{"compound": "Sr₃CoC₃N₃ (0001) surface", "space_group": "P6₃/m, #176", "system": "d_slab = 10.7 Å", "method": "r²SCAN+rVV10", "surface formation energy [J/m^2]": 0.82}
{"compound": "Sc₂InN₃ (010) surface", "space_group": "C2/c, #15", "system": "d_slab = 4.8 Å", "method": "DFT (r2SCAN)", "surface formation energy [J/m^2]": 2.46}
{"compound": "HfZrRuCo (110) surface", "space_group": "F4̄3m, #216", "system": "d_slab = 4.5 Å", "method": "DFT (LDA)", "remark": "doubtful: it includes the strain energy of another functional's geometry", "surface formation energy [J/m^2]": 2.18}
{"compound": "PdWP₂ (101̄0) surface", "space_group": "P6₃/mmc, #194", "system": "d_slab = 11.8 Å", "method": "PET-OMat-S (machine-learned potential)", "surface formation energy [J/m^2]": 1.26}
{"compound": "Zr₂WSi₂ (100) surface", "space_group": "P4/mbm, #127", "system": "d_slab = 6.7 Å", "method": "PET-OMat-S (machine-learned potential)", "surface formation energy [J/m^2]": 2.38}
{"compound": "Li₃Ba₂TaN₄ (001) surface", "space_group": "C2/c, #15", "system": "d_slab = 19.2 Å", "method": "DFT (r2SCAN)", "surface formation energy [J/m^2]": 0.94}
{"compound": "Zr4PtGa", "space_group": "I422", "system": "(100) surface, 10.0 Å film", "method": "hybrid DFT (HSE06)", "remark": "doubtful: it includes the strain energy of another functional's geometry", "surface formation energy [J/m^2]": 1.97}
{"compound": "La₂RhPdGe₄ (110) surface", "space_group": "Amm2, #38", "system": "d_slab = 4.6 Å", "method": "HISS", "remark": "doubtful: it includes the strain energy of another functional's geometry", "surface formation energy [J/m^2]": 1.24}
{"compound": "Ti3Pt5", "space_group": "P4/mmm", "system": "(110) surface, 7.0 Å film", "method": "DFT (r2SCAN)", "surface formation energy [J/m^2]": 1.57}
{"compound": "MgZn₂Te₃ (110) surface", "space_group": "C222₁, #20", "system": "d_slab = 11.8 Å", "method": "DFT (PBEsol)", "surface formation energy [J/m^2]": 0.42}
{"compound": "ZrMoN (100) surface", "space_group": "P4/nmm, #129", "system": "d_slab = 11.2 Å", "method": "PET-OMAD-S (machine-learned potential)", "surface formation energy [J/m^2]": 3.02}
{"compound": "Y3AgZn2", "space_group": "P4/mmm", "system": "(110) surface, 5.0 Å film", "method": "WC", "remark": "doubtful: it includes the strain energy of another functional's geometry", "surface formation energy [J/m^2]": 1.39}
{"compound": "Ti2Nb5Mo", "space_group": "I4/mmm", "system": "(100) surface, 9.1 Å film", "method": "SOGGA", "remark": "doubtful: it includes the strain energy of another functional's geometry", "surface formation energy [J/m^2]": 2.34}
{"compound": "MgNi6Ge6", "space_group": "P6/mmm", "system": "(10-11) surface, 11.4 Å film", "method": "HISS", "remark": "doubtful: it includes the strain energy of another functional's geometry", "surface formation energy [J/m^2]": 1.19}
{"compound": "PtAuAg₂ (010) surface", "space_group": "C2/m, #12", "system": "d_slab = 8.5 Å", "method": "DFT (PBEsol)", "surface formation energy [J/m^2]": 1.46}
{"compound": "TiRh₄Al₅ (110) surface", "space_group": "P4/mmm, #123", "system": "d_slab = 6.3 Å", "method": "HISS", "remark": "doubtful: it includes the strain energy of another functional's geometry", "surface formation energy [J/m^2]": 2.18}